When a neutral Al-on-La antisite (next to 2 Al, 6 Ga and 4 La) in La3Ga3Al in P-1 (28-atom cell) is calculated with MS0, the density of electronic states g(E) within roughly 0.4 eV on either side of the Fermi level is 0.569 states/eV per atom.

We ran r²SCAN on Ba substituting for Ti in C15 TiCo2 in Fd-3m (1 in 8) and found that its density of electronic states g(E) within roughly 0.4 eV on either side of the Fermi level is 1.293 states/eV per atom.

We ran r²SCAN on Zr4Cu3AuAlGa3 in R3m and found that its ΔH_f is -0.48 eV atom⁻¹.

We ran PBEsol+DMFT on trigonal MoPtS₆Sn in P312 and found that its computed energy band gap is 0.00 eV.